Simulation summary

With r²SCAN, we obtain for the sodium–germanium complex (Na_i–Ge_Si) in alpha-quartz silicon dioxide (M_tot = 1 μ_B at q = 0, M_tot = 0 μ_B at q = -1, metastable state at q = 0) (remark: it has rearranged away from the named sites; one charge is never the lowest (negative U); from an extrapolated curve; such barriers missed their lab check, and real ones can be far lower) a classical capture barrier from the configuration-coordinate curves (hole capture at charge -1) of 0.96 eV.
Calculations on a surface N atom (bonded to 5 Ta, and to Zr of the adsorbate; 0.6 Å below the adsorbate-free surface's top heavy atom) beside intact adsorbed ZrCl4 on distorted, bare (100) slab of cubic TaN (surface coverage 0.65 nm⁻²) with r2SCAN on r2SCAN+rVV10 geometries (remark: the thin slab distorts; the surface is metastable, as it has a lower form) yield a Bader charge of N (ground state) of -1.83 e and a Bader charge of N (with the core hole, counting its charge) of -1.50 e.